Calculated properties

Crystal & Case & Theory & Remark & 32-site mean of the magnitude of C_Q = eQV_zz/h for O-17 [MHz] & Smallest absolute ¹⁷O quadrupole coupling constant C_Q among 32 sites [MHz] & max abs(C_Q) of ¹⁷O over 32 sites [MHz] & ¹⁷O C_Q magnitude std. dev. (1σ, 32 sites) [MHz] & Mean magnitude of the ¹⁷O quadrupolar coupling constant C_Q over the 4 sites coordinated by 2 In and 1 Ga [MHz] & Mean magnitude of the ¹⁷O quadrupolar coupling constant C_Q over the 3 sites coordinated by 3 In and 1 Ga [MHz] \\
\hline
amorphous indium gallium zinc oxide with an atomic ratio of In:Ga:Zn = 2:3:1 & O atom (of those within 4 Å) whose 1s level changes most at interstitial H (charge -1) & r²SCAN & such values missed their lab check; a learned potential made the glass; some sites aren't minima in HSE06; some sites include a lasting rearrangement of the glass; most sites probably have a lower form & 4.42 & 1.42 & 7.25 & 1.28 & 4.19 & 2.97 \\